When the reaction Ir(C2H4)2(Cp)* → Ir(C2H4)2* + (Cp)* on Si-terminated IrSi(011) (axes b < a < c) is calculated with harmonic transition-state theory on rev-vdW-DF2 (remark: this method missed its lab check on barriers; the barrier may be far too high, as the path may not begin at the reactant's lowest pose; DFT didn't follow the whole path), the log10(k<sub>1</sub>/s⁻¹), forward step, T = 200 °C is 5.2, the log10(k<sub>1</sub>/s⁻¹), forward step, T = 300 °C is 6.8, the log10(k<sub>1</sub>/s⁻¹), forward step, T = 400 °C is 7.9, the log10(k<sub>rev</sub>/s⁻¹) at 300 °C, per site at unit coverages is -5.9 and the log10 γ at 300 °C, γ = reaction probability per gas-surface collision is 0.0.
We ran harmonic transition-state theory on r²SCAN+rVV10//rev-vdW-DF2 on the surface reaction N<sub>2</sub>O* → N<sub>2</sub>* + O* over Ir(111) in the presence of 3.1 adsorbed acac groups per nm² (1.61 nm² cell, acac: acetylacetonate) (remark: the same calculation in rev-vdW-DF2 missed its lab check on clean surfaces' barriers; an adsorbed state may be short-lived; the layer has a lower arrangement that the search missed; the search may have missed a lower arrangement of the layer) and found that its log10(k<sub>1</sub>/s⁻¹), forward step, T = 200 °C is 12.8, its log10(k<sub>1</sub>/s⁻¹), forward step, T = 300 °C is 12.8 and its log10(k<sub>1</sub>/s⁻¹), forward step, T = 400 °C is 12.9.
We ran harmonic transition-state theory on r²SCAN+rVV10//rev-vdW-DF2 on the reaction NH* + O* → OH* + N* on Al/Cu-terminated η2-CuAl(001) (axes b < c < a) (remark: the same calculation in rev-vdW-DF2 missed its lab check on barriers) and found that its base-10 logarithm of the per-site forward rate constant in s⁻¹ at 200 °C and unit coverages is 0.2, its base-10 logarithm of the per-site forward rate constant in s⁻¹ at 300 °C and unit coverages is 2.4, its base-10 logarithm of the per-site forward rate constant in s⁻¹ at 400 °C and unit coverages is 3.9 and its log10(k<sub>rev</sub>/s⁻¹) at 300 °C, per site at unit coverages is 5.4.
We ran harmonic transition-state theory on RPBE//rev-vdW-DF2 on the loss of the CH<sub>3</sub>N(CH<sub>2</sub>)CH<sub>2</sub>CH<sub>2</sub>N(CH<sub>3</sub>)CH<sub>3</sub> ligand from Ni(CH<sub>3</sub>N(CH<sub>2</sub>)CH<sub>2</sub>CH<sub>2</sub>N(CH<sub>3</sub>)CH<sub>3</sub>)* to give Ni* + CH<sub>3</sub>N(CH<sub>2</sub>)CH<sub>2</sub>CH<sub>2</sub>N(CH<sub>3</sub>)CH<sub>3</sub>* on the Al termination of Ni<sub>2</sub>Al<sub>3</sub>(10-11) (remark: the surface itself rearranges) and found that its log10(k<sub>1</sub>/s⁻¹), forward step, T = 200 °C is 0.2, its log10(k<sub>1</sub>/s⁻¹), forward step, T = 300 °C is 2.4 and its log10(k<sub>1</sub>/s⁻¹), forward step, T = 400 °C is 4.0.
When SiH<sub>2</sub>I<sub>2</sub>* → SiH<sub>2</sub>I* + I* on Cl-precovered, Si-terminated TaSi<sub>2</sub>(10-12) (9.2 Cl/nm²) (cell cross-section 1.53 nm^2) is calculated with harmonic transition-state theory on optB88-vdW//rev-vdW-DF2 (remark: the same calculation in rev-vdW-DF2 missed its lab check on clean surfaces' barriers; the surface itself rearranges; the layer rearranges into a lower form than its reference; it may split as it lands; the layer has a lower arrangement that the search missed; the barrier may be too high, as the path starts above the reactants' lowest state; counts from the reactant's rearranged layer; the top may be too high, as its layer is in a higher form than the reactant's; may include a further rebuilding of the surface; the layer is metastable; DFT didn't follow the whole path), the log10(k<sub>1</sub>/s⁻¹), forward step, T = 200 °C is -14.8, the log10(k<sub>1</sub>/s⁻¹), forward step, T = 300 °C is -10.2 and the log10(k<sub>1</sub>/s⁻¹), forward step, T = 400 °C is -7.0.
When the surface reaction HCHO_ads → HCO_ads + H_ads on Ru(0001) with 5.9 × 10¹⁴ cm⁻² of preadsorbed C<sub>2</sub>H<sub>5</sub> (cell cross-section 1.02 nm^2) is calculated with harmonic transition-state theory on r²SCAN+rVV10//rev-vdW-DF2 (remark: the same calculation in rev-vdW-DF2 missed its lab check on clean surfaces' barriers), the log10(k<sub>1</sub>/s⁻¹), forward step, T = 200 °C is 13.0, the log10(k<sub>1</sub>/s⁻¹), forward step, T = 300 °C is 13.1 and the log10(k<sub>1</sub>/s⁻¹), forward step, T = 400 °C is 13.1.
We ran harmonic transition-state theory on optB88-vdW//rev-vdW-DF2 on HCl* dissociation to Cl* and H* on the Ni(111) surface (remark: the same calculation in rev-vdW-DF2 missed its lab check on barriers; the path may rise further; only an estimate, as no saddle converged) and found that its log10(k<sub>1</sub>/s⁻¹), forward step, T = 200 °C is 12.5, its log10(k<sub>1</sub>/s⁻¹), forward step, T = 300 °C is 12.6, its log10(k<sub>1</sub>/s⁻¹), forward step, T = 400 °C is 12.7, its log10(k<sub>rev</sub>/s⁻¹) at 300 °C, per site at unit coverages is 0.6 and its log10 γ at 300 °C, γ = reaction probability per gas-surface collision is 0.0.
We ran harmonic transition-state theory on rev-vdW-DF2 on the surface reaction Nb(CH<sub>3</sub>)<sub>3</sub>Cl<sub>2</sub>(a) → Nb(CH<sub>3</sub>)<sub>2</sub>Cl<sub>2</sub>(a) + CH<sub>3</sub>(a) on Si-terminated NbSi<sub>2</sub>(10-12) with I preadsorbed at 5.2 atoms nm⁻² (cell cross-section 1.53 nm^2) (remark: this method missed its lab check on clean surfaces' barriers; the layer rearranges into a higher form than its reference, and a lower one may exist; may be too fast, as any rise to the separated fragments isn't counted) and found that its log10(k<sub>1</sub>/s⁻¹), forward step, T = 200 °C is -16.0, its log10(k<sub>1</sub>/s⁻¹), forward step, T = 300 °C is -11.8, its log10(k<sub>1</sub>/s⁻¹), forward step, T = 400 °C is -8.9 and its decadic logarithm of the reactive sticking coefficient at 300 °C in the absence of blocking by the layer is -23.2.